Al₃Ga₂As₃Sb₂ [No. 44], Vac_Al⁰ center (next to 4 Sb), 30-atom simulation cell, with respect to the elemental phases by r2SCAN+rVV10+SOC (remark: doubtful: it includes the strain energy of another functional's geometry) → E_f 2.39 eV
Zn₃Cu₄Mg [No. 123], Vac_Cu⁰ center, 32-atom simulation cell, with respect to the elemental phases by MACE-MPA-0 (machine-learned potential) → E_f 0.38 eV
BiSrBaAt [No. 160], Ba_Sr⁰ center, 28-atom simulation cell, with respect to the elemental phases by GGA-PBEsol → E_f -0.15 eV
Ti₃SiO₈ [No. 8], Vac_Ti⁰ center (5-fold site), 36-atom simulation cell, with respect to the elemental phases by vdW-DF-C09 (remark: doubtful: it includes the strain energy of another functional's geometry) → E_f 15.09 eV